First-principles data

Formula & System & Theory & Remark & Result \\
\hline
MoOCl$_4$ adsorbed on Mo(110)-(2×1)-O with 0.5 ML O in threefold hollows & coverage 0.89 per nm², intact & r²SCAN+rVV10 & partly dissociated, with a bond stretched by over 18%; at best metastable, as a reacted form is lower in r2SCAN+rVV10 & surface deformation energy 0.31 eV; energy cost of distorting the adsorbate from its free geometry to its adsorbed geometry 3.85 eV; interaction energy (E$_{int}$) of the distorted fragments, adsorbate and surface -7.57 eV; nonlocal correlation contribution to the adsorption energy (dispersion) -0.74 eV; ΔZPVE upon adsorption 0.00 eV; ω$_{max}$ of the adsorbate (harmonic) 526 cm-1 \\
NH$_3$ precursor or reactant on an unpassivated α-MoO$_3$(010) surface & coverage 0.77 per nm², intact & r²SCAN+rVV10 & - & surface deformation energy 0.05 eV; energy cost of distorting the adsorbate from its free geometry to its adsorbed geometry 0.00 eV; interaction energy (E$_{int}$) of the distorted fragments, adsorbate and surface -0.43 eV; nonlocal correlation contribution to the adsorption energy (dispersion) -0.13 eV; ΔZPVE upon adsorption 0.07 eV; ω$_{max}$ of the adsorbate (harmonic) 3582 cm-1 \\
SiMe3(NMe2) adsorbed on TiN(111), with a full layer of O in the places of the next N & coverage 1.08 per nm², intact & r²SCAN+rVV10 & an idealized termination; a bond of the surface opens & surface deformation energy 1.43 eV; energy cost of distorting the adsorbate from its free geometry to its adsorbed geometry 0.27 eV; interaction energy (E$_{int}$) of the distorted fragments, adsorbate and surface -2.99 eV; nonlocal correlation contribution to the adsorption energy (dispersion) -0.46 eV \\
imidazole adsorbed on Ru(0001), with a full layer of H in fcc hollows & coverage 0.99 per nm², intact & r²SCAN+rVV10 & - & surface deformation energy 0.00 eV; energy cost of distorting the adsorbate from its free geometry to its adsorbed geometry 0.00 eV; interaction energy (E$_{int}$) of the distorted fragments, adsorbate and surface -0.53 eV; nonlocal correlation contribution to the adsorption energy (dispersion) -0.34 eV \\
SiHCl$_3$ on Si(111) whose top Si atoms each carry one H & coverage 0.87 per nm², intact & r²SCAN+rVV10 & - & surface deformation energy 0.00 eV; energy cost of distorting the adsorbate from its free geometry to its adsorbed geometry 0.00 eV; interaction energy (E$_{int}$) of the distorted fragments, adsorbate and surface -0.25 eV; nonlocal correlation contribution to the adsorption energy (dispersion) -0.21 eV; ΔZPVE upon adsorption 0.01 eV; ω$_{max}$ of the adsorbate (harmonic) 2301 cm-1 \\
SiHCl$_3$ adsorbed on the bare a-InGaZnO$_4$ surface (a = amorphous) & coverage 0.86 per nm², intact & r²SCAN+rVV10 & partly dissociated, with a bond stretched by over 18%; one small patch, and a learned potential made the glass; at best metastable, as a reacted form is lower in r2SCAN+rVV10 & surface deformation energy 1.81 eV; energy cost of distorting the adsorbate from its free geometry to its adsorbed geometry 2.95 eV; interaction energy (E$_{int}$) of the distorted fragments, adsorbate and surface -6.18 eV; nonlocal correlation contribution to the adsorption energy (dispersion) -0.47 eV; ΔZPVE upon adsorption 0.02 eV; ω$_{max}$ of the adsorbate (harmonic) 1637 cm-1 \\
BuNH2 adsorbed on α-cristobalite SiO2(101) with 2.4 OSiMe3 and 2.4 OH per nm² & coverage 0.61 per nm², intact & r²SCAN+rVV10 & one of several forms of this termination & surface deformation energy 0.35 eV; energy cost of distorting the adsorbate from its free geometry to its adsorbed geometry 0.02 eV; interaction energy (E$_{int}$) of the distorted fragments, adsorbate and surface -1.32 eV; nonlocal correlation contribution to the adsorption energy (dispersion) -0.40 eV \\
H$_2$S on the GaN(0001) surface with 3/4 ML OH and 1/4 ML H$_2$O on the top Ga atoms & coverage 0.95 per nm², intact & r²SCAN+rVV10 & the slab has an unscreened polarization field; the surface is metastable, as it has a lower form & surface deformation energy 0.11 eV; energy cost of distorting the adsorbate from its free geometry to its adsorbed geometry 0.01 eV; interaction energy (E$_{int}$) of the distorted fragments, adsorbate and surface -0.50 eV; nonlocal correlation contribution to the adsorption energy (dispersion) -0.14 eV; ΔZPVE upon adsorption 0.07 eV; ω$_{max}$ of the adsorbate (harmonic) 2589 cm-1 \\
WF$_6$(ads) on a-Al$_2$O$_3$, OH site density 7.2 /nm² & coverage 0.90 per nm², intact & r²SCAN+rVV10 & one small patch, and a learned potential made the glass; the surface is metastable, as it has a lower form; a bond of the surface opens & surface deformation energy 0.30 eV; energy cost of distorting the adsorbate from its free geometry to its adsorbed geometry 1.37 eV; interaction energy (E$_{int}$) of the distorted fragments, adsorbate and surface -3.10 eV; nonlocal correlation contribution to the adsorption energy (dispersion) -0.41 eV \\
W(110) with adsorbed TiF$_4$ and no other surface species or termination layer & coverage 0.88 per nm², intact & r²SCAN+rVV10 & - & surface deformation energy 0.38 eV; energy cost of distorting the adsorbate from its free geometry to its adsorbed geometry 3.58 eV; interaction energy (E$_{int}$) of the distorted fragments, adsorbate and surface -6.27 eV; nonlocal correlation contribution to the adsorption energy (dispersion) -0.43 eV; ΔZPVE upon adsorption 0.02 eV; ω$_{max}$ of the adsorbate (harmonic) 721 cm-1 \\
benzene adsorbed on bare Ir(111) & coverage 0.98 per nm², intact & r²SCAN+rVV10 & - & surface deformation energy 0.43 eV; energy cost of distorting the adsorbate from its free geometry to its adsorbed geometry 1.87 eV; interaction energy (E$_{int}$) of the distorted fragments, adsorbate and surface -4.71 eV; nonlocal correlation contribution to the adsorption energy (dispersion) -0.76 eV \\
adsorbed CF$_3$ on the clean (001) surface of C54-TiSi$_2$ & coverage 0.64 per nm², intact & r²SCAN+rVV10 & the thin slab distorts; the surface is metastable, as it has a lower form & surface deformation energy 0.15 eV; energy cost of distorting the adsorbate from its free geometry to its adsorbed geometry 0.57 eV; interaction energy (E$_{int}$) of the distorted fragments, adsorbate and surface -3.44 eV; nonlocal correlation contribution to the adsorption energy (dispersion) -0.21 eV; ΔZPVE upon adsorption 0.02 eV; ω$_{max}$ of the adsorbate (harmonic) 1160 cm-1 \\